Compound & Symmetry & Case & Functional & Remark & Result \\
\hline
CrB-type ZrAl & - & - & GGA-PBEsol & not checked against measurements & ballistic conductance per area (across the (111) plane) 0.708 ×10¹⁵ S/m²; ballistic conductance per area (mean over all planes) 0.580 ×10¹⁵ S/m² \\
V_O with added F near the a-SiO$_2$/a-InGaZnO$_4$ interface (model 2) & - & in the amorphous InGaZnO$_4$, 6.6 Å away from interface 1 & r²SCAN & one site in one model; shallow levels aren't counted & stable charge across the gap of amorphous InGaZnO4 1 e \\
beta-Si3N4 & P63/m & Al on Si's site next to C on N's site, charge +1, spin 1/2, on the N site with 3 Si at a mean 1.73 Å, about C1 symmetry, nucleus: Si with 3 N at 1.71 to 1.73 Å and 1 C at 1.93 Å, 1.93 Å from the atom with the most spin, the higher in isotropic coupling's size of 2 such & HSE & the isotropic part lacks core polarization & isotropic ²⁹Si hyperfine coupling a 21.1 MHz; axial ²⁹Si hyperfine coupling b (A∥ = a + 2b) -1.86 MHz \\
monoclinic InGaZnO$_4$ & P2/m & interstitial Ge (Ge$_{\mathrm{i}}$), ordered-cation model, at the energy minimum of the migration pathway & r²SCAN & a rival form or path lies close; not checked against measurements & lowest principal value of the elastic dipole (positive if it expands the crystal) (charge +2, Fermi level at the valence band top) 19.4 eV; middle principal value of the elastic dipole (positive if it expands the crystal) (charge +2, Fermi level at the valence band top) 21.9 eV; highest principal value of the elastic dipole (positive if it expands the crystal) (charge +2, Fermi level at the valence band top) 44.6 eV \\
uncovered (0001) face of cobalt & - & surface Co atom (bonded to H and 9 Co; level with the adsorbate-free surface's top heavy atom; one of 3 alike) beside reacted SiH2I2 (split into SiH (on Co), H (on Co) and 2 × I (on Co)), surface coverage 1.19 nm⁻² & r²SCAN+rVV10 & other products may be lower & bond length Co-H 1.73 Å; shortest bond length Co-Co 2.39 Å; longest bond length Co-Co 2.49 Å \\
hexagonal TiB$_2$ & P6/mmm & interstitial O (O$_{\mathrm{i}}$), O$_2$ partial pressure of 1 bar, provided no compound precipitates & r²SCAN+rVV10 on rescaled r²SCAN geometries & not checked against measurements & log10 of the solubility in O atoms per host atom (100 °C) -37.2; log10 of the solubility in O atoms per host atom (400 °C) -22.9; log10 of the solubility in O atoms per host atom (800 °C) -16.2 \\
Ca-substituted perovskite BaZrO$_3$ (2 Ca on Ba sites per 8 formula units) & - & Pmm2 (No. 25), one unstressed SQS cell, pseudocubic setting with a ≤ b ≤ c & GGA-PBEsol & not checked against measurements & lattice constant a 4.132 Å; lattice constant b 4.139 Å; lattice constant c 4.150 Å; volume per formula unit 70.96 Å³ \\
model native oxide of Mo: a-MoO$_3$, 4.1 OH nm⁻² & - & reaction Ru(tmm)(CO)3 → Ru(tmm)(CO)2* + CO (Ru(tmm)(CO)3 = tricarbonyl(trimethylenemethane)ruthenium) at a full inhibitor layer of (dimethylamino)trimethylsilane (bound by SiMe3(NMe2) + H* → SiC3H9* + C2H7N; 2.7 per nm²), 1.46 nm² surface unit cell, gas-phase pressure of 10 Pa & transition-state theory on HSE06-D3(BJ)//r²SCAN+rVV10 & not checked against measurements; one patch of a glass that a learned potential made; with estimated vibrations & Arrhenius activation energy of the reaction from the adsorbed state (250 °C) 1.98 eV; log10 of the rate constant of the reaction from the adsorbed state in s⁻¹ (250 °C) -5.6; log10 of the reverse rate constant in s⁻¹ (250 °C) 10.6; Arrhenius activation energy of desorption of the gaseous product (250 °C) 0.20 eV; log10 of the rate constant of desorption of the gaseous product in s⁻¹ (250 °C) 12.0; log10 of the reaction probability per collision (250 °C) -19.3 \\
Ta(NMe2)5 adsorbed on α-cristobalite SiO2(101) with 4.9 single silanols per nm² & - & undissociated, 0.61 molecules/nm² & rev-vdW-DF2//r²SCAN+rVV10 & the same calculation in r2SCAN+rVV10 missed its lab check; at best metastable, as a reacted form is lower in r2SCAN+rVV10 & adsorption energy (negative if bound) -0.79 eV \\
amorphous Al$_2$O$_3$ with 7.2 OH/nm² & - & reaction Ta(NMe2)5 → Ta(NMe2)4* + NMe2* (Ta(NMe2)5 = pentakis(dimethylamido)tantalum), in-plane cell area 1.11 nm² & r²SCAN+rVV10 & this method missed its lab check on barriers; a higher saddle may lie on the way; a lower path may exist; crowded by its periodic images; one patch of a glass that a learned potential made; other bonds change too; the slab has a lower form & transition-state energy (relative to the separated reactants) 1.26 eV \\
Al,Ge-codoped polar orthorhombic (Pca2_1) ZrO$_2$ with Al on 6.25% and Ge on 3.12% of the cation sites and compensating vacancies on 1.56% of the O sites & - & no applied stress, one SQS realization with cell contents Zr$_{29}$Al$_2$GeO$_{63}$ & LDA & the polar phase is strongly distorted & mean static permittivity (at fixed strain) 32.1; static permittivity along the long axis a (at fixed strain) 20.6; static permittivity along b (at fixed strain) 28.7; static permittivity along the polar axis c (at fixed strain) 47.0 \\
MoO$_2$F$_2$(g) + 3 CH$_3$CH(CH$_3$)OH(g) → Mo(s) + 3 CH$_3$C(CH$_3$)O(g) + 2 H$_2$O(g) + 2 HF(g) & - & - & optB88-vdW//rev-vdW-DF2 & this method missed its lab check, putting depositions too far uphill & electronic reaction energy 2.86 eV; reaction free energy with each gas at 1 bar (200 °C) 0.36 eV; reaction free energy with each gas at 1 bar (300 °C) -0.11 eV; reaction free energy with each gas at 1 bar (400 °C) -0.58 eV \\
Rh–I bond cleavage in adsorbed RhI on Rh(111), leaving Rh* and I* & - & - & rev-vdW-DF2 & this method missed its lab check & activation barrier from the adsorbed reactant 0.17 eV \\
amorphous HfO$_2$ with 6.7 OH/nm² & - & reaction O-H* + HfCp(NMe2)3 → O-Hf(C5H5)(NMe2)2* + HNMe2 (HfCp(NMe2)3 = (cyclopentadienyl)tris(dimethylamido)hafnium) at a full inhibitor layer of 3-hexyne (bound by hexyne + H* → C6H11*; 2.5 per nm²), 1.19 nm² surface unit cell, gas-phase pressure of 10 Pa & transition-state theory on optB88-vdW//r²SCAN+rVV10 & not checked against measurements; a surface atom is drawn up, over an unknown barrier; an unconfirmed saddle; one patch of a glass that a learned potential made; with estimated vibrations & log10 of the net rate per site in s⁻¹, ignoring competing reactions (150 °C) -20.3; log10 of the net rate per site in s⁻¹, ignoring competing reactions (250 °C) -17.8; log10 of the net rate per site in s⁻¹, ignoring competing reactions (350 °C) -16.1 \\
Ti(CH2) adsorbed on Si-terminated C54-TiSi2(111) & - & - & rev-vdW-DF2 & this method missed its lab check & formation energy (against Ti(s), CH4(g) and H2(g)) 0.40 eV \\
single Sc adatom on a free-standing h-BN monolayer containing a single N vacancy & - & - & r²SCAN+rVV10 & not checked against measurements; a trap on the path costs more to leave & barrier to pass through the sheet from where it lands (from above) 2.70 eV; barrier to pass through the sheet from where it lands (from below) 2.70 eV \\
ZrO$_2$ (polar orthorhombic Pca2₁) doped with Sr on 3.12% of the cation sublattice and charge-balanced by vacancies on 1.56% of O sites & - & (001) film, 0% biaxial strain, Zr$_{31}$SrO$_{63}$ SQS cell, homogeneous polarization switching via Pbcm with O crossing the cation planes & r²SCAN & the same calculation in r2SCAN+rVV10 missed its lab check; real films switch at far lower fields & intrinsic coercive field from the path's steepest slope (forward) 15.4 MV/cm; intrinsic coercive field from the path's steepest slope (backward) 15.4 MV/cm \\
Cs adatom on free-standing 1L 1H-MoS$_2$ with one V_Mo point defect & - & - & HSE06+rVV10 on r²SCAN+rVV10 geometries & the same calculation in r2SCAN+rVV10 missed its lab check & binding energy (at its deepest site, against the free atom, positive if bound) 3.91 eV; energy relative to the free atom (at the transition state for passing through) 1.11 eV; energy relative to an adatom on the pristine sheet (at its deepest site) -1.73 eV; energy relative to an adatom on the pristine sheet (at the transition state for passing through) 3.29 eV \\
H interstitial in amorphous In-Ga-O (In:Ga = 1:5) & - & 32 sampled electron trap sites, E$_F$ at the CBM & DD-PBE0 & a learned potential made the glass & share of sites whose stable charge is -1 75 %; share of sites whose stable charge is +1 25 % \\
4H-SiC & - & Fe atom occupying a Si lattice site (Fe$_{\mathrm{Si}}$), 4H polytype, charge 0, spin 2, on the hexagonal site of Si, about Cs symmetry, nucleus: Si with 4 C at 1.86 to 1.89 Å, 3.09 Å from the atom with the most spin, the higher in isotropic coupling's size of 2 such & r²SCAN on HSE06 geometries & - & net spin on the atom (in its Voronoi cell) 0.023 electrons \\
amorphous In-Ga-Zn oxide (In:Ga:Zn = 1:1:4) & - & O atom (neighbours Ga at 1.94 Å (which has 5 O), Zn at 2.00 Å (4 O), Zn at 2.11 Å (5 O), In at 2.11 Å (5 O)), defect-free, quenched sample 1, 1 eV broadening, energy scale calibrated to ZnO's measured peak & LAK with a full core hole on r²SCAN geometries & not checked against measurements; a learned potential made the glass & peak cross-section of the O K-edge absorption (1st of 2 peaks) 0.95 Mb; peak cross-section of the O K-edge absorption (2nd of 2 peaks) 0.79 Mb \\
tetragonal CaZn$_2$Al$_2$ & I4/mmm & single-crystalline, (001) top surface, in-plane current with I ⟂ [100], specularity parameter p = 0 at all surfaces & r²SCAN + a Boltzmann size-effect model & not checked against measurements; its bulk resistivity comes from a calculation that missed its lab check & thin-film resistivity at 295 K (5 nm thick) 14.4 μΩ cm; thin-film resistivity at 295 K (10 nm thick) 11.2 μΩ cm; thin-film resistivity at 295 K (20 nm thick) 9.44 μΩ cm \\
Ir & Fm-3m & step along [011] on the (100) surface, unreconstructed, one layer high, from the vicinal (3 -1 1) surface with terraces 4.1 Å wide, for the Ir atom with 7 neighbours within 3.25 Å & GGA-PBEsol & - & outward displacement from the bulk site (normal to the vicinal surface) -0.18 Å; mean change in its bond lengths from the bulk -2.7 %; centre of its occupied d states (relative to the Fermi level) -2.94 eV \\
Mo3Si & Pm-3n & interstitial O, most stable site, O taken from O2 gas & PBEsol on rescaled r²SCAN geometries & not checked against measurements & solution energy (without zero-point energy) 0.54 eV; solution energy (with zero-point energy from r2SCAN) 0.60 eV \\
fluorosilicate glass (SiOF) with 7% F (modelled as Si36F8O68) & - & reaction Si-F + NH3 → Si-NH2 + HF of one molecule with one Si-F bond, at one 1.58 Å bond picked as typical, with the attacked Si bonded to F at 1.58, O at 1.61, O at 1.61 and O at 1.61 Å, and the leaving F to 1 Si & r²SCAN+rVV10 & this method missed its lab check on reaction energies; the glass is a bond-switching model & free energy of reaction (each gas at 1 bar, with the by-product removed to the gas, 25 °C) 0.73 eV; free energy of reaction (each gas at 1 bar, with the by-product removed to the gas, 400 °C) 0.71 eV; free energy of reaction (each gas at 1 bar, with the by-product removed to the gas, 900 °C) 0.65 eV \\
HfZrO4 & P21 & interstitial Mg, an ordered alloy & HSE & a lower state may be missing; a charge may not be stable; this method missed its lab check on levels & zero phonon line (hole capture at charge +1) 4.80 eV; relaxation energy (hole capture at charge +1) 1.03 eV; emission peak if radiative (hole capture at charge +1) 3.77 eV; emission width at 300 K (hole capture at charge +1) 0.65 eV \\
SiH$_2$CH$_2$CHCH$_2$(a) → SiHCH$_2$CHCH$_2$(a) + H(a) on CoSi$_2$(110)-Co/Si & - & - & harmonic transition-state theory on optB88-vdW//rev-vdW-DF2 & the same calculation in rev-vdW-DF2 missed its lab check on barriers & log10 of the forward rate constant in s⁻¹ (200 °C) 9.5; log10 of the forward rate constant in s⁻¹ (300 °C) 10.2; log10 of the forward rate constant in s⁻¹ (400 °C) 10.7 \\
2H-MoS$_2$ & P6$_3$/mmc & O atom occupying a S lattice site adjacent to a missing S atom (O$_{\mathrm{S}}$–v$_{\mathrm{S}}$), 2H polytype, at the measured lattice, charge 0, C3v symmetry, local vibrational mode: the 2nd highest of 2, 2-fold degenerate & GGA-PBEsol & may lie within the host's longitudinal optical band & harmonic wavenumber 495 cm-1 \\
gas-phase dissociative ionization e⁻ + Hf(NMe2)2(OMe) → Hf(NMe2)(OMe)⁺ + NMe2 + 2 e⁻ & - & - & B2GP-PLYP-D3(BJ)//ωB97X-D3(BJ) & not checked against measurements & thermochemical threshold energy at 0 K 9.60 eV \\
tetragonal HfSiO$_4$ & I4$_1$/amd & oxygen divacancy (v$_{\mathrm{O}}$–v$_{\mathrm{O}}$), charge 0, atom: Si with 2 O at 1.70 Å, 1.5 Å from the defect & r²SCAN ΔSCF & such values missed their lab check; the frozen core may make Si's shifts 10 to 20% too large & core-level Si 2p binding-energy shift (relative to the perfect crystal) -2.04 eV; initial-state part of the Si 2p shift (relative to the perfect crystal) -0.89 eV; final-state (screening) part of the Si 2p shift (relative to the perfect crystal) -1.15 eV \\
gas-phase dissociative electron attachment e⁻ + ScCl2(NEtMe) → ScCl(NEtMe) + Cl⁻ & - & - & PBE0-D3(BJ)//ωB97X-D3(BJ) & not checked against measurements & thermochemical threshold energy at 0 K 1.74 eV \\
amorphous phase of In-Ga-Zn-O with 1:4:1 cation stoichiometry & - & O atom (bonded to 3 Ga; 3.17 Å from the defect) at an O vacancy holding one H (charge -1; as H on metal; the missing O was bonded to 3 Ga; nearest metals Ga at 1.5 Å, Ga at 1.6 Å, Ga at 2.1 Å, Ga at 2.7 Å and Ga at 3.4 Å) & r²SCAN & such values missed their lab check; a learned potential made the glass; metals trap two of the electrons, and in HSE06 such forms are almost never as stable as charge +1; the sign means little, as η is near 1 & quadrupole coupling C_Q of ¹⁷O 4.34 MHz; field-gradient asymmetry η 0.98 \\